Computed values

WSnS4 (P1) was studied in r2SCAN+rVV10, where its DOS within ~0.4 eV of E_F equals 0.335 states/eV per atom, its polycrystalline shear modulus in the Voigt-Reuss-Hill approximation equals 23.29 GPa, its Young's modulus (Voigt–Reuss–Hill average) equals 58.44 GPa and its ν (Hill average) equals 0.254.